{"compound": "YSc2S3", "space_group": "P-3m1", "system": "(10-10) surface, 12.9 Å film", "method": "HSE", "density of states within about 0.2 eV of the Fermi level [states/eV per atom]": 0.403}
{"compound": "CaMgGa2Al", "system": "(100)-oriented slab, about 11 Å thick, with Ge for the outermost Al", "method": "HISS", "density of states within about 0.2 eV of the Fermi level [states/eV per atom]": 0.322}
{"compound": "tetragonal Ir3Pt", "space_group": "P4/mmm", "method": "GGA-PBEsol", "density of states within about 0.2 eV of the Fermi level [states/eV per atom]": 1.020, "mean Fermi velocity [10⁵ m/s]": 5.086}
{"compound": "tetragonal Ir2CoPt", "space_group": "P4mm", "system": "(110) slab, 5.7 Å film", "method": "vdW-DF2", "density of states within about 0.2 eV of the Fermi level [states/eV per atom]": 1.446, "spin polarisation near the Fermi level [%]": -17.27, "largest spin moment on one atom [μB]": 1.257}
{"compound": "monoclinic W5Ag2", "space_group": "C2/m", "system": "(100) slab, 9.2 Å film", "method": "r2SCAN+SOC", "density of states within about 0.2 eV of the Fermi level [states/eV per atom]": 0.584}
{"compound": "rhombohedral ScSnO2", "space_group": "R-3m", "system": "(11-20) slab, 4.8 Å film", "method": "GGA-PBEsol", "density of states within about 0.2 eV of the Fermi level [states/eV per atom]": 0.174}
{"compound": "orthorhombic Hf3Mo2Pd", "space_group": "Cmmm", "system": "(010) slab, 20.6 Å film", "method": "HISS", "density of states within about 0.2 eV of the Fermi level [states/eV per atom]": 0.676}
{"compound": "cubic Ti2CoCu", "space_group": "Fm-3m", "system": "(110) slab, 8.4 Å film", "method": "DFT-LDA", "density of states within about 0.2 eV of the Fermi level [states/eV per atom]": 1.081}
{"compound": "Nb2WCrC2", "space_group": "P4mm", "system": "(110) surface, 8.9 Å film", "method": "GGA-PBEsol", "density of states within about 0.2 eV of the Fermi level [states/eV per atom]": 0.719}
{"compound": "tetragonal FePd4", "space_group": "I4/m", "system": "(110) slab, 12.9 Å film", "method": "r²SCAN", "density of states within about 0.2 eV of the Fermi level [states/eV per atom]": 0.752, "spin polarisation near the Fermi level [%]": -64.85, "largest spin moment on one atom [μB]": 3.516}
{"compound": "trigonal ordered Ba0.5Sr0.5AgZn", "space_group": "P-3m1", "system": "(11-20) slab, 9.2 Å film", "method": "MS1", "remark": "doubtful", "density of states within about 0.2 eV of the Fermi level [states/eV per atom]": 0.495}
{"compound": "cubic ThSe", "space_group": "Pm-3m", "method": "HSEsol", "density of states within about 0.2 eV of the Fermi level [states/eV per atom]": 0.285, "mean Fermi velocity [10⁵ m/s]": 9.335}
{"compound": "rock-salt InAs", "space_group": "Fm-3m", "system": "(110) surface, 12.0 Å film", "method": "vdW-DF-cx", "density of states within about 0.2 eV of the Fermi level [states/eV per atom]": 0.587}
{"compound": "tetragonal ZrTi2C3", "space_group": "I4/mmm", "system": "(110) slab, 6.7 Å film", "method": "GGA-PBEsol", "density of states within about 0.2 eV of the Fermi level [states/eV per atom]": 0.223}
{"compound": "monoclinic NiVO4", "space_group": "C2/m", "system": "(001) slab, 18.0 Å film", "method": "r2SCAN+rVV10", "density of states within about 0.2 eV of the Fermi level [states/eV per atom]": 0.190, "spin polarisation near the Fermi level [%]": 96.54, "largest spin moment on one atom [μB]": 1.002}
{"compound": "tetragonal Zr2CoNiSb2", "space_group": "I-42d", "system": "(110) slab, 4.3 Å film", "method": "BEEF-vdW", "density of states within about 0.2 eV of the Fermi level [states/eV per atom]": 1.450}
{"compound": "rhombohedral Co3Cu", "space_group": "R-3m", "system": "(11-20) slab, 6.1 Å film", "method": "r²SCAN", "density of states within about 0.2 eV of the Fermi level [states/eV per atom]": 0.679, "spin polarisation near the Fermi level [%]": -61.58, "largest spin moment on one atom [μB]": 2.095}
{"compound": "orthorhombic InSn", "space_group": "Pmmn", "method": "r2SCAN+SOC", "remark": "doubtful: it relaxed to a cell whose proportions differ from the given one's by over 8%", "density of states within about 0.2 eV of the Fermi level [states/eV per atom]": 0.475, "mean Fermi velocity [10⁵ m/s]": 10.47}
{"compound": "MgLaPd2Ge2", "system": "(10-10) film, about 8 Å thick (on the ordered crystal's own axes), with Pt for the outermost Pd", "method": "TM", "density of states within about 0.2 eV of the Fermi level [states/eV per atom]": 0.442}
{"compound": "orthorhombic MgSc3In", "space_group": "Cmcm", "method": "GGA-PBEsol", "density of states within about 0.2 eV of the Fermi level [states/eV per atom]": 1.215}
{"compound": "D022 NbAl3", "space_group": "I4/mmm", "method": "HSE", "density of states within about 0.2 eV of the Fermi level [states/eV per atom]": 0.086}
{"compound": "orthorhombic CaIr2B2", "space_group": "Fddd", "system": "(010) slab, 4.6 Å film", "method": "r2SCAN+SOC", "remark": "doubtful", "density of states within about 0.2 eV of the Fermi level [states/eV per atom]": 0.372}
{"compound": "trigonal Pd2Cu7", "space_group": "P-31m", "system": "(11-20) slab, 9.0 Å film", "method": "HISS", "density of states within about 0.2 eV of the Fermi level [states/eV per atom]": 0.213}
{"compound": "Mg6CuZn", "space_group": "I4/mmm", "system": "(100) surface, 11.0 Å film", "method": "GGA-PBEsol", "remark": "doubtful", "density of states within about 0.2 eV of the Fermi level [states/eV per atom]": 0.445}